Computed values

orthorhombic Mo8TaW3 (Immm) / EAM (force field) / Hill shear modulus: 125.0 GPa / Hill-averaged Young's modulus: 326.9 GPa / Voigt-Reuss-Hill Poisson ratio ν_VRH: 0.308 / v_L (polycrystal): 5.876 km/s / transverse sound velocity v_t of the polycrystalline aggregate: 3.095 km/s / Debye temperature (elastic): 409.6 K